Calculations on ScYGaN<sub>3</sub> [Cm, #8] with r2SCAN yield a mean electron effective mass of 0.33 m_e.
Calculations on Fe<sub>2</sub>PtPd [Cmmm, #65] (P = 6 GPa) with PBEsol yield a lattice constant a of 5.314 Å, a lattice constant b of 7.385 Å, a lattice constant c of 2.656 Å, a density of 13.17 g/cm³, a mean distance to the nearest neighbour of 2.634 Å and a shortest distance from Fe to its first shell of neighbours of 2.634 Å.
Calculations on MnAl<sub>3</sub> [Pm-3m, #221] with r2SCAN yield a net magnetic moment of 0.82 μB/atom.
With optB86b-vdW, we obtain for RuCo<sub>2</sub>PdSi<sub>8</sub> [Pmmm, #47] a density of states within about 0.4 eV of the Fermi level of 0.317 states/eV per atom.
Calculations on La<sub>2</sub>CoNi [R3m, #160] (P = 4 GPa) with CHGNet 0.3.0 (machine-learned potential) (remark: doubtful: it relaxed to a cell whose proportions differ from the given one's by over 8%) yield a volume of 22.7 Å³/atom.
With rSCAN, we obtain for Cu<sub>2</sub>PdH<sub>2</sub> [I4/mmm, #139] (keeping the Li<sub>2</sub>PdH<sub>2</sub> lattice) a density of states within about 0.2 eV of the Fermi level of 0.207 states/eV per atom.
With PBEsol, we obtain for Ge<sub>2</sub>BiSbS<sub>5</sub> [Cm, #8] a mean distance from the S site to its first shell of neighbours of 2.737 Å.
With vdW-DF2, we obtain for HfTi<sub>4</sub>C<sub>2</sub>N<sub>3</sub> [R3m, #160] (-0.5% biaxial strain parallel to (0001)) a density of states within about 0.2 eV of the Fermi level of 0.300 states/eV per atom.
With LDA, we obtain for ScBSb<sub>2</sub> [Cm, #8] a density of states within about 0.4 eV of the Fermi level of 0.291 states/eV per atom.
Calculations on CoNiSn<sub>2</sub> [Pmc2<sub>1</sub>, #26] (keeping the CoNiGe<sub>2</sub> lattice) with r2SCAN yield a density of states within about 0.2 eV of the Fermi level of 0.269 states/eV per atom.
Calculations on Mg<sub>2</sub>C<sub>2</sub>O<sub>3</sub>Te<sub>3</sub> [C2, #5] with PBE yield a hole mass (harmonic mean over directions) of 0.345 m_e.
With PBEsol, we obtain for YFe<sub>4</sub>Al<sub>8</sub> [I4/mmm, #139] (+1.6% biaxial strain parallel to (001)) a volume of 14.6 Å³/atom.
With HSE06, we obtain for YSc2In2N5 [I4/mmm] (remark: doubtful: it includes the strain energy of another functional's geometry) an energy relative to the I4mm order of -10.38 meV/atom.
With PET-OMat-S (machine-learned potential), we obtain for Sn6As3I2Cl [C2/m] (at 0.5 GPa) a volume of 30.1 Å³/atom.
With HSE06, we obtain for ordered Rb<sub>0.6</sub>Na<sub>0.4</sub>Br [I4/mmm, #139] (+1.5% biaxial strain parallel to (001)) a calculated band gap of 4.92 eV.
Calculations on ordered InSe<sub>0.75</sub>S<sub>0.25</sub> [P3m1, #156] (+1% uniaxial strain parallel to [1-100]) with PBE+D3 yield a calculated band gap of 0.32 eV.